When RuCu5 (C2/m) is calculated with DFT-PBEsol, the formation energy from the elements is 0.14 eV atom⁻¹.

We ran DFT-PBEsol on Tl2TeCl4IBr (I4) and found that its formation energy from the elements is -0.77 eV atom⁻¹.

When SnRhZrLi (F-43m) is calculated with DFT (r2SCAN), the formation energy from the elements is -0.83 eV atom⁻¹.

When TaH2 (tantalum dihydride) (Fm-3m) is calculated with r2SCAN+SOC, the formation energy from the elements is -0.11 eV atom⁻¹.

We ran PET-OMat-S (machine-learned potential) on AlTi4SiC2 (P-6m2) and found that its formation energy from the elements is -0.78 eV atom⁻¹.

We ran WC on Sr3SSe2 (P-3m1) (remark: doubtful: it includes the strain energy of another functional's geometry) and found that its formation energy from the elements is -2.12 eV atom⁻¹.

When Ag3AuAl4S2Te6 (P1) is calculated with DFT-PBEsol, the formation energy from the elements is -0.37 eV atom⁻¹.

When Cr12CoRu3 (Fm-3) is calculated with DFT (r2SCAN), the formation energy from the elements is 0.31 eV atom⁻¹.

When MoGaO4F (P4/nmm) is calculated with DFT-PBEsol, the formation energy from the elements is -2.09 eV atom⁻¹.

We ran DFT (LDA) on MgZn2-type Re2Sc (remark: doubtful: it includes the strain energy of another functional's geometry) and found that its formation energy from the elements is -0.32 eV atom⁻¹.

We ran DFT (r2SCAN) on Zn3Ag4Zr2 (Fmmm) and found that its formation energy from the elements is -0.20 eV atom⁻¹.

We ran WC on BiGaTi3Zr3Sb (P-6) (remark: doubtful: it includes the strain energy of another functional's geometry) and found that its formation energy from the elements is -0.57 eV atom⁻¹.

When CdCa2O3 (P-3m1) is calculated with rSCAN (remark: doubtful: it includes the strain energy of another functional's geometry), the formation energy from the elements is -2.61 eV atom⁻¹.

We ran PET-OMat-S (machine-learned potential) on ordered CoAl1.5Ga0.5 (Pn-3m) and found that its formation energy from the elements is -0.27 eV atom⁻¹.

We ran DFT (r2SCAN) on In3Se (R-3m) and found that its formation energy from the elements is -0.28 eV atom⁻¹.

We ran SOGGA11 on Y2Pd3Pt3Si (P1) (remark: doubtful: it includes the strain energy of another functional's geometry) and found that its formation energy from the elements is -1.03 eV atom⁻¹.